First-principles data

We ran r2SCAN on hexagonal close-packed Mn and found that its electronic density of states near the Fermi level (within about 0.2 eV) is 1.318 states/eV per atom, its average Fermi velocity is 3.237 10⁵ m/s, its modulus of rigidity (Hill average) is 108.8 GPa, its polycrystalline Young's modulus (Hill) is 292.3 GPa, its single-crystal elastic constant C11 is 458.3 GPa and its single-crystal elastic constant C12 is 293.2 GPa. In the lab, Mn (I-43m) shows a shear modulus of 76 GPa. In the lab, Mn (α, complex cubic, I-43m) shows a Young's modulus of 200 GPa.

When CaCe2ZrO6 (R-3, no. 148) is calculated with PBEsol, the electronic density of states near the Fermi level (within about 0.2 eV) is 1.293 states/eV per atom, the spin polarization around the Fermi energy is 99.30 % and the maximum spin magnetic moment on a single atom is 0.825 μB.

When CuPt-type PdAg is calculated with r2SCAN+D3(BJ)-ATM, the electronic density of states near the Fermi level (within about 0.2 eV) is 0.443 states/eV per atom, the average Fermi velocity is 6.869 10⁵ m/s, the isotropically averaged Drude plasma energy is 6.491 eV, the ħω_p,ab is 6.667 eV, the Drude plasma energy ħω_p along the c axis is 6.123 eV and the bulk resistivity × MFP, directional mean is 9.397 10⁻¹⁶ Ω m².

When Fe6SnGe (P4/mmm, no. 123) (on the lattice of Fe6AlGe) is calculated with PBEsol, the electronic density of states near the Fermi level (within about 0.2 eV) is 0.811 states/eV per atom, the spin polarization around the Fermi energy is -67.82 % and the maximum spin magnetic moment on a single atom is 2.143 μB.

When InTeS (Cmcm, no. 63) (at 3 GPa) is calculated with HSE06 (remark: doubtful: the k-points may have missed a band edge, or a crossing of bands), the electronic density of states near the Fermi level (within about 0.2 eV) is 0.041 states/eV per atom.

When Ga3AlBi3As (Pm, no. 6) is calculated with rVV10, the electronic density of states near the Fermi level (within about 0.2 eV) is 0.097 states/eV per atom.

When Hf4AlC2Se (P-6m2, no. 187) is calculated with PBEsol, the electronic density of states near the Fermi level (within about 0.2 eV) is 0.197 states/eV per atom, the modulus of rigidity (Hill average) is 118.7 GPa, the polycrystalline Young's modulus (Hill) is 283.8 GPa, the single-crystal elastic constant C11 is 310.8 GPa, the single-crystal elastic constant C12 is 71.32 GPa and the single-crystal elastic constant C13 is 86.52 GPa.

When Cr7Ge (Pm-3, no. 200) (+0.5% biaxial strain in the (001) plane) is calculated with PBEsol, the electronic density of states near the Fermi level (within about 0.2 eV) is 0.913 states/eV per atom, the total energy per atom referenced to zero strain is 0.998 meV atom⁻¹ and the mean in-plane stress (negative in compression) is 2.669 GPa.

We ran r2SCAN on InBPSb (Pmm2, no. 25) and found that its electronic density of states near the Fermi level (within about 0.2 eV) is 0.215 states/eV per atom.

We ran TM on SrPdZn2 (R3m, no. 160) and found that its electronic density of states near the Fermi level (within about 0.2 eV) is 0.493 states/eV per atom and its average Fermi velocity is 6.558 10⁵ m/s.

When GaAsSiO (P4/nmm, no. 129) is calculated with r2SCAN, the electronic density of states near the Fermi level (within about 0.2 eV) is 0.266 states/eV per atom.

When CaIrSn (P4/nmm, no. 129) (at 3 GPa) is calculated with r2SCAN, the electronic density of states near the Fermi level (within about 0.2 eV) is 0.441 states/eV per atom.

When Re2S3Se (Pm, no. 6) is calculated with r2SCAN+rVV10, the electronic density of states near the Fermi level (within about 0.2 eV) is 0.276 states/eV per atom.

When Hf3ZrAl2 (P-3m1, no. 164) (on the lattice of Hf3NbAl2) is calculated with r2SCAN, the electronic density of states near the Fermi level (within about 0.2 eV) is 0.827 states/eV per atom, the isotropically averaged Drude plasma energy is 4.133 eV, the ħω_p,ab is 3.716 eV, the Drude plasma energy ħω_p along the c axis is 4.861 eV, the bulk resistivity × MFP, directional mean is 11.79 10⁻¹⁶ Ω m² and the basal-plane ρλ is 13.90 10⁻¹⁶ Ω m².

We ran LDA on InB3Sb2As2 (Amm2, no. 38) and found that its electronic density of states near the Fermi level (within about 0.2 eV) is 0.186 states/eV per atom.

We ran PBEsol on V2Co3 (I4/mmm, no. 139) (at 8 GPa) and found that its electronic density of states near the Fermi level (within about 0.2 eV) is 0.953 states/eV per atom, its spin polarization around the Fermi energy is -18.54 % and its maximum spin magnetic moment on a single atom is 1.097 μB.

We ran AM05 on C15 NbCr2 (Fd-3m) and found that its electronic density of states near the Fermi level (within about 0.2 eV) is 1.178 states/eV per atom.

We ran optB86b-vdW on CuGaSn (P4/nmm, no. 129) and found that its electronic density of states near the Fermi level (within about 0.2 eV) is 0.376 states/eV per atom.

We ran HSE12+SOC on ScSe (P-6m2) and found that its electronic density of states near the Fermi level (within about 0.2 eV) is 1.008 states/eV per atom and its average Fermi velocity is 3.310 10⁵ m/s.

When LaCo2Ge2 (I4/mmm, no. 139) is calculated with PBEsol, the electronic density of states near the Fermi level (within about 0.2 eV) is 0.875 states/eV per atom, the isotropically averaged Drude plasma energy is 3.834 eV, the ħω_p,ab is 3.005 eV, the Drude plasma energy ħω_p along the c axis is 5.102 eV, the bulk resistivity × MFP, directional mean is 13.75 10⁻¹⁶ Ω m² and the basal-plane ρλ is 19.26 10⁻¹⁶ Ω m².

We ran WC on IrNi (Pm-3m) (on the lattice of IrAl) and found that its electronic density of states near the Fermi level (within about 0.2 eV) is 1.395 states/eV per atom, its average Fermi velocity is 3.548 10⁵ m/s and its maximum spin magnetic moment on a single atom is 0.000 μB.

When HfTaWMo (Pmmm, no. 47) is calculated with vdW-DF2, the electronic density of states near the Fermi level (within about 0.2 eV) is 1.357 states/eV per atom, the average Fermi velocity is 4.625 10⁵ m/s, the isotropically averaged Drude plasma energy is 7.504 eV and the bulk resistivity × MFP, directional mean is 5.090 10⁻¹⁶ Ω m².

When IrPtAl2 (Fm-3m) is calculated with LDA, the electronic density of states near the Fermi level (within about 0.2 eV) is 0.593 states/eV per atom and the average Fermi velocity is 5.117 10⁵ m/s.

We ran LDA on CsZn4BiAs2 (P4/mmm, no. 123) and found that its electronic density of states near the Fermi level (within about 0.2 eV) is 0.161 states/eV per atom.